Computed values

CuPdRhHf (Pmmm) / PBEsol (remark: without LO-TO splitting) / maximum zone-center phonon frequency (no LO-TO splitting) 218 1/cm
SnCu4GeS6 (Cm) / N12 / lowest zone-center optical phonon frequency (negative if imaginary) 66.18 1/cm
MgIr2Sn2 (P-3m1) / SOGGA11 / electronic DOS in a window of about ±0.2 eV centered on the Fermi energy 0.402 states/eV per atom / Drude ħω_p (rms average over x, y and z) 5.060 eV / in-plane Drude plasma frequency 5.413 eV / unscreened plasma frequency along c 4.268 eV / direction-averaged ρλ 13.41 10⁻¹⁶ Ω m² / product of resistivity and electron mean free path in the ab plane 11.58 10⁻¹⁶ Ω m²
Ag3Rb2FrAs2 (R-3m), in the FrRb2Ag3P2 lattice / LAK / theoretical smallest valence-to-conduction band gap at the same k-point 1.634 eV